Simulation summary

Ta9VO25 in I-4; DFT-r2SCAN; percent change of axes for 1 percent of volume (a) 0.38; percent change of axes for 1 percent of volume (c) 0.24
hexagonal Cl2H12Sr7 in P-6, no. 174; DFT-r2SCAN; percent change of axes for 1 percent of volume (a) 0.34; percent change of axes for 1 percent of volume (c) 0.32
rhombohedral Li7O6Sb in R3, no. 146; DFT-r2SCAN; percent change of axes for 1 percent of volume (a) 0.35; percent change of axes for 1 percent of volume (c) 0.30
SrZn2Ti2O7 in Imm2; DFT-r2SCAN; percent change of axes for 1 percent of volume (a) 0.21; percent change of axes for 1 percent of volume (b) 0.03; percent change of axes for 1 percent of volume (c) 0.75
clinopyroxene ZnSiO3 in C2/c; DFT-r2SCAN; percent change of axes for 1 percent of volume (a) 0.50; percent change of axes for 1 percent of volume (b) 0.48; percent change of axes for 1 percent of volume (c) 0.28
rhombohedral BaF6Ge in R-3m, no. 166; DFT-r2SCAN; percent change of axes for 1 percent of volume (a) 0.35; percent change of axes for 1 percent of volume (c) 0.31
BaHf(PO4)2 in C2/m; DFT-r2SCAN; percent change of axes for 1 percent of volume (a) 0.63; percent change of axes for 1 percent of volume (b) 0.07; percent change of axes for 1 percent of volume (c) 0.28
trigonal NiO6Pt2 in P-31m, no. 162; r2SCAN+U; percent change of axes for 1 percent of volume (a) 0.16; percent change of axes for 1 percent of volume (c) 0.68
Mg3ZnO4 in Cm; DFT-r2SCAN; percent change of axes for 1 percent of volume (a) 0.45; percent change of axes for 1 percent of volume (b) 0.24; percent change of axes for 1 percent of volume (c) 0.25
tetragonal AlSb2Ti5 in I4/mcm, no. 140; DFT-r2SCAN; percent change of axes for 1 percent of volume (a) 0.30; percent change of axes for 1 percent of volume (c) 0.40
monoclinic NiO8Re2 in C2/m, no. 12; r2SCAN+U+rVV10; percent change of axes for 1 percent of volume (a) 0.12; percent change of axes for 1 percent of volume (b) -0.12; percent change of axes for 1 percent of volume (c) 0.99
orthorhombic Ca2HfO4 in Pbca, no. 61; DFT-r2SCAN; percent change of axes for 1 percent of volume (a) 0.37; percent change of axes for 1 percent of volume (b) 0.24; percent change of axes for 1 percent of volume (c) 0.39
CrN in P-6m2; DFT-r2SCAN; percent change of axes for 1 percent of volume (a) 0.38; percent change of axes for 1 percent of volume (c) 0.23
orthorhombic BaO4Tm2 in Pnma, no. 62; DFT-r2SCAN; percent change of axes for 1 percent of volume (a) 0.39; percent change of axes for 1 percent of volume (b) 0.27; percent change of axes for 1 percent of volume (c) 0.34
orthorhombic AsSbSnZn in I212121, no. 24; r2SCAN+rVV10; percent change of axes for 1 percent of volume (a) 0.33; percent change of axes for 1 percent of volume (b) 0.34; percent change of axes for 1 percent of volume (c) 0.33
rhombohedral Cr3Cu2GeS8 in R-3m, no. 166; DFT-r2SCAN; percent change of axes for 1 percent of volume (a) 0.35; percent change of axes for 1 percent of volume (c) 0.30
Ba5SrO6 in C2/m; DFT-r2SCAN; percent change of axes for 1 percent of volume (a) 0.33; percent change of axes for 1 percent of volume (b) 0.34; percent change of axes for 1 percent of volume (c) 0.33
langasite-type Al3Ca3NbO14Si2; DFT-r2SCAN; percent change of axes for 1 percent of volume (a) 0.41; percent change of axes for 1 percent of volume (c) 0.19
FeB-type SiZr; DFT-r2SCAN; percent change of axes for 1 percent of volume (a) 0.36; percent change of axes for 1 percent of volume (b) 0.33; percent change of axes for 1 percent of volume (c) 0.31
orthorhombic RhScSi in Pnma, no. 62; DFT-r2SCAN; percent change of axes for 1 percent of volume (a) 0.40; percent change of axes for 1 percent of volume (b) 0.31; percent change of axes for 1 percent of volume (c) 0.28
orthorhombic Ba2IrO5 in Pnma, no. 62; DFT-r2SCAN; percent change of axes for 1 percent of volume (a) 0.44; percent change of axes for 1 percent of volume (b) 0.24; percent change of axes for 1 percent of volume (c) 0.32
tetragonal Al5Co4Fe in P4/mmm, no. 123; DFT-r2SCAN; percent change of axes for 1 percent of volume (a) 0.29; percent change of axes for 1 percent of volume (c) 0.43
LaO in Fddd; r2SCAN+rVV10; percent change of axes for 1 percent of volume (a) 0.00; percent change of axes for 1 percent of volume (b) 0.68; percent change of axes for 1 percent of volume (c) 0.33
rhombohedral Li8O6Sn in R-3, no. 148; DFT-r2SCAN; percent change of axes for 1 percent of volume (a) 0.33; percent change of axes for 1 percent of volume (c) 0.33